Computed values

| compound | space group | system | theory | remark | result |
|---|---|---|---|---|---|
| 8-formula-unit BaTiO3 perovskite supercell with 4 Na substituted for Ba and 4 Nb for Ti | - | one quasi-random cell, stress-free, space group Cc | r2SCAN+rVV10 | not checked against measurements | O weight at the valence band maximum (VBM) 0.99; Nb weight at the conduction band minimum (CBM) 0.66; Ti weight at the conduction band minimum (CBM) 0.24; O weight at the conduction band minimum (CBM) 0.09 |
| beta-Ga2O3 | C2/m, No. 12 | Fe on the Ga site complexed with a H interstitial defect, in its lowest form at each charge | DD-r2SCAN | the supercell may bias an open shell's anisotropy; not checked against measurements | formation energy sensitivity to equibiaxial tensile strain in the (001) plane for the defect with charge 0, ∂E_form/∂ε -143 meV/%; ∂E_form/∂ε for [100] uniaxial loading with free lateral relaxation, tensile strain positive, charge 0 -47 meV/% |
| a-InGaZnO4 (6.9 OH/nm²) | - | band of the Ga-O stretch of OH bonded to Ga (2 modes per cell) at the reacting site after the step O-HfCl3* + H2O → O-HfCl2(OH)* + HCl (earlier: HfCl4 binds at O-H and loses Cl as HCl), 1.2 nm² cell | DFT-PBEsol | not checked against measurements; one small patch, and a learned potential made the glass; other bonds also changed, which the equation doesn't show; the product may have lower forms; rough, from few k-points | in-plane infrared intensity I_x + I_y per cell 210 km/mol |
| CHOH adsorbed on Ir(111) with a precoverage of 7.8 CO nm⁻² | - | 1.03 nm² cell | RPBE//rev-vdW-DF2 | the same calculation in rev-vdW-DF2 missed its lab check on clean surfaces; the layer rearranges into a higher form than its reference, and a lower one may exist | formation energy referenced to gas-phase CH4, H2O and H2 2.46 eV; change in adsorbate binding energy from the clean surface (positive = weakened, negative = strengthened) 0.91 eV |
| Rh | Fm-3m, No. 225 | interstitial O paired with Ti substituting for Rh, 108-site supercell, 4.18 Å apart, sharing 1 host neighbour, O beside 4 Rh | PBEsol on rescaled r2SCAN geometries | not checked against measurements; the interaction reaches far, so further shells and periodic images may matter | E_bind (> 0 attractive, < 0 repulsive) 0.098 eV |
| 4H-SiC(0001) with one OH on every top-layer Si atom | - | ordered monolayer of the silanetriol C11H26O3Si (O-H* + R-Si(OH)3 → O-Si(OH)2R* + H2O, R = undecyl) | optB88-vdW on rev-vdW-DF2 geometries | this kind of calculation missed its lab check; on the hexagonally stacked one of this polytype's two terraces; the silanes aren't cross-linked | surface density that minimises the energy per adsorbed molecule (3.49, 4.07 and 4.88 compared) 4.07 molecules/nm² |
| ordered Hf0.5Zr0.5O2 | Pc, No. 7 | C on the O site complexed with Sc on the Hf site, polar orthorhombic phase, Hf and Zr in alternate (001) planes, charge 0, spin 1/2, on the O site with 2 Hf and 1 Zr at a mean 2.11 Å, about C1 symmetry, nucleus: O with 2 Zr at 2.12 to 2.25 Å, 1 Sc at 2.14 Å and 1 Hf at 2.21 Å, 2.75 Å from the atom with the most spin | r2SCAN on HSE06 geometries | this charge is never the stable one; in a test radical the isotropic part was over 25% off the all-electron value | isotropic hyperfine parameter a for ¹⁷O -16.5 MHz; anisotropic part b of the ¹⁷O hyperfine interaction (A∥ = a_iso + 2b) -5.11 MHz |
| bixbyite In2O3 | Ia-3, No. 206 | C on the O site complexed with Ga on the In site, in its lowest form at each charge | DFT-r2SCAN | the supercell may bias an open shell's anisotropy; not checked against measurements | minimum dE_f/dε over defect orientations for biaxial tensile strain in the (001) plane, q = +3, E_F at the VBM -261 meV/%; maximum dE_f/dε over defect orientations for biaxial tensile strain in the (001) plane, q = +3, E_F at the VBM -55 meV/%; minimum ∂E_form/∂ε over orientations, uniaxial tension along [110] with lateral relaxation, charge state +3, Fermi level at E_v -122 meV/%; maximum strain derivative of the defect formation energy over orientations, uniaxial tension along [110], charge state +3, Fermi level at the VBM 11 meV/% |
| isolated slab with 8 metal-atom layers built from bulk ferroelectric Pca21 HfO2 in the (011) orientation | - | polar axis c, with 3 HCl taken up on each face per 37 Å² cell | LDA on r2SCAN+rVV10 geometries | not checked against measurements; it may have no barrier to the lower form; some molecules are loosely bound and turn easily; sensitive to the arrangement of H; only metastable | vacuum level (VL) offset of the +P face with respect to the −P face -0.60 eV |
| Al(111) (clean surface) | - | O atom (bonded to 3 Al of the surface) of the adsorbed product of the step OMe* → O* + CH3* (earlier: OMe is adsorbed alone), coverage 0.91 per nm² | PBEsol ΔSCF on r2SCAN+rVV10 geometries | not checked against measurements; the product may have lower forms | core-level O 1s binding-energy shift (relative to O bonded to H and C in gaseous MeOH, after adding the adsorbate-free surface's work function) -3.99 eV |
| AlN | P63mc | interstitial Be at the threading screw (c-type) dislocation, Burgers vector [0001], line along [0001], lowest core structure found, one defect per 10.0 Å of line | dielectric-dependent r2SCAN hybrid on r2SCAN geometries | the same calculation in r2SCAN missed its lab check in Si; the core shifts or is rebuilt, so it depends on the defects' spacing | E_b to the dislocation (E_b > 0 attractive), E_F at midgap, q_core = 0, q_bulk = +2 5.27 eV |
| gas-phase reaction Ta(CH3O)Cl4 + CH3OH → Ta(CH3O)2Cl3 + HCl | - | - | CCSD(T)//ωB97X-D3(BJ) | the same calculation in ωB97M-V missed its lab check on transition metals' reaction enthalpies | ΔH of reaction at 298 K -30.3 kJ mol⁻¹ |
| an adlayer of cod on Al/Cu-terminated θ-CuAl2(101) | - | 1.88 nm² cell, cod: 1,5-cyclooctadiene | rev-vdW-DF2 | the surface itself rearranges; a forced packing, past saturation | Φ at 3.7 adsorbates per nm² 4.07 eV; average QTAIM (Bader) charge per adsorbate at 3.7 nm⁻² -0.97 e |
| adsorbate-free monoclinic ZrO2(001) surface | - | ordered monolayer of the sulfonic acid C8H18O3S (R-SO3H → RSO3* + H*, R = octyl, H* on a surface anion) | optB88-vdW on rev-vdW-DF2 geometries | this kind of calculation missed its lab check; at one density or more, includes a rearrangement of the surface | packing density with the lower energy per molecule (2.48 vs. 3.73) 3.73 molecules/nm² |
| N(CH3)3 on Al/Cu-terminated η2-CuAl(001) (axis setting b < c < a) | - | - | rev-vdW-DF2 | - | shortest N–Al bond length between adsorbate and surface 2.15 Å; maximum C–N bond distance in the adsorbate 1.49 Å |
| alpha-Al2O3 | - | Zn on the Al site complexed with Zn on the Al site, charge 0, spin 1, about Ci symmetry, nucleus: O with 3 Al at 1.83 to 1.94 Å and 1 Zn at 1.91 Å, 3.01 Å from the atom with the most spin, mean of 2 alike | DD-PBE0 on HSE06 geometries | HSE06, which gave the structure, may spread the hole too far | isotropic hyperfine parameter a for ¹⁷O -3.08 MHz; anisotropic part b of the ¹⁷O hyperfine interaction (A∥ = a_iso + 2b) -2.77 MHz; electric quadrupole interaction constant eQV_zz/h of O-17 2.30 MHz; spin-up minus spin-down electron count in the atom's Voronoi cell 0.029 electrons |
| A-La2O3 | - | C on the O site, net spin 0 μB at charge +6 and 1 μB at charge +5, in a metastable form at charge +5 | HISS | it has rearranged away from the named sites; one charge is never the lowest (negative U); an unsure charge correction; one vibration describes it poorly; the host also self-traps holes; such barriers missed their lab check, and real ones can be far lower | ΔE_b for h⁺ capture (Marcus), initial charge state +5 1.18 eV |
| Ti2CN | I4_1/amd, No. 141 | Os on the C site, an ordered alloy | optB86b-vdW on r2SCAN geometries | not checked against measurements | solution energy of Os relative to bulk Os and diamond 7.70 eV |
| amorphous Al3O3N network | - | reaction Al-N + HCl → Al-Cl + H-N of one molecule with one Al-N bond, at one 1.97 Å bond picked as typical, with the attacked Al bonded to 3 O and 2 N, and the leaving N to 4 Al at angles of 88°, 98° and 124° to the bond | PBE0-D3(BJ) on r2SCAN+rVV10 geometries | a learned potential made the glass; the molecule falls apart with no barrier | calculated Γ–Γ gap of the periodic cell in the product configuration 4.46 eV |
| ordered AlSb0.125As0.875 | F-43m, No. 216 | Pd interstitial defect, an ordered alloy | DFT-r2SCAN | - | nearest-neighbour Pd–As distance, charge state +1 2.51 Å; nearest-neighbour Pd–As distance, charge state 0 2.56 Å |
| Cu(100) (clean surface) | - | surface Cu atom (bonded to 8 Cu, and to S of the adsorbate; 0.1 Å above the adsorbate-free surface's top heavy atom; one of 2 alike) beside intact adsorbed EtSH, coverage 0.99 per nm² | r2SCAN+rVV10 | - | shortest Cu-Cu bond distance 2.47 Å; longest Cu–Cu bond length 2.68 Å; d(Cu–S_ads) 2.30 Å |
| zinc-blende GaAs | F-43m | Si on As's site next to Sn on Ga's site, charge 0, C3v symmetry | DFT-r2SCAN | - | mean bond length d_Si–Ga from the defect Si to its 3 nearest Ga atoms (64-atom host supercell, 1×1×1 k-mesh) 2.374 Å; net integrated spin magnetization 0 Bohr magnetons |
| cleavage of the silicon–bromine bond by aqueous F⁻ on a halogen-etched silicon surface modeled as a Si(SiH3)3–Br cluster | - | 6 further explicit waters, etchant at 1 mol/L, associative path | r2SCAN-D4/SMD//B3LYP-D4 | this method missed its lab check; rough, as its top isn't a saddle | Gibbs free energy barrier at 25 °C (largest rise from the reactants or any preceding minimum) 26.0 kJ mol⁻¹; log10 of the Eyring rate constant per bond (s⁻¹) at 25 °C and 1 M etchant 8.2 |
| amorphous HfSiO4 network | - | reaction Hf-O + CH3OH → Hf-OCH3 + H-O of one molecule with one Hf-O bond, at one 1.98 Å bond picked for a low transition state, with the attacked Hf bonded to 6 O, and the leaving O to 1 Si and 1 Hf at an angle of 142° to the bond | PBE0-D3(BJ) on r2SCAN+rVV10 geometries | not checked against measurements; a learned potential made the glass; other bonds change too; the search is unsure in glasses with a metal | ΔE(free molecule + empty glass → pre-reaction complex) -0.82 eV |
| Ti2N | P4_2/mnm, No. 136 | decohesion between adjacent (100) planes, anti-rutile-type structure | DFT-r2SCAN | this method missed its lab check; r2SCAN probably overstates the clean faces' magnetism; leaves out plastic flow and lattice trapping | minimum Griffith mode-I fracture toughness over crack-front directions 1.16 MPa m^0.5; mode I critical stress intensity factor from the Griffith criterion, maximized over crack-front directions 1.34 MPa m^0.5 |
| second transition state in the aqueous cleavage of the Ge-O bond of Ge(OH)3-OSiH3 (a cluster model of SiGe's oxide) by OH⁻ | - | 4 further explicit waters, etchant at 1 mol/L, associative path; at this point: H transfer | ωB97M-V/SMD//B3LYP-D4 | - | Wiberg index of the scissile Ge–O bond to the leaving group 0.60; intrinsic atomic orbital (IAO) charge on the Ge center 1.71 e; IAO-derived partial atomic charge on the O being displaced -1.02 e |
| cubic Sc2O3 | Ia-3, No. 206 | Mg on the Sc site complexed with a H interstitial defect, charge 0, on the Sc site with 6 O at 2.08 to 2.16 Å, atom: O with 3 Sc at 2.05 to 2.13 Å and 1 Mg at 2.09 Å, 2.1 Å from the defect | HSE06 ΔSCF on r2SCAN geometries | such values missed their lab check | O 1s core-level shift relative to the perfect crystal -0.30 eV |
| N dangling bond (backed by two Si and one Ga) near the interface of Si3N4 on the polar faces of Al0.25Ga0.75N | - | 1.3 Å into the amorphous Si3N4 from interface 1, the metal face, (0001), of Al0.25Ga0.75N against Si3N4 | DFT-HSE06 | one site in one model; the carrier is trapped on other atoms nearby; this method missed its lab check | a_iso (14N, atom with the most spin, q = 0) 23.6 MHz |
| HCOO adsorbed on Ru(0001) precovered with 2.9 PF3 per nm² | - | 1.02 nm² cell | optB88-vdW//rev-vdW-DF2 | the same calculation in rev-vdW-DF2 missed its lab check on clean surfaces | formation energy referenced to gas-phase H2O, CH4 and H2 0.44 eV; change in adsorbate binding energy from the clean surface (positive = weakened, negative = strengthened) -0.10 eV |
| Re | P6_3/mmc, No. 194 | Ca substitutional | PBEsol on r2SCAN geometries | not checked against measurements; may not be converged with the cell's size | solution energy of Ca relative to bulk Ca 4.04 eV |
| SiF4 adsorbed on Si-terminated TaSi2(10-12) precovered with 3.9 Cl per nm² | - | 1.53 nm² cell | rev-vdW-DF2 | this method missed its lab check on clean surfaces | ΔE_ads (negative for stable adsorption) -0.27 eV; change in adsorbate binding energy from the clean surface (positive = weakened, negative = strengthened) -0.04 eV |
| gas-phase dissociation YH(NMe2)2⁻ → Y(NMe2)2⁻ + H | - | - | ωB97M-V//ωB97X-D3(BJ) | not checked against measurements | D(0 K) 2.74 eV |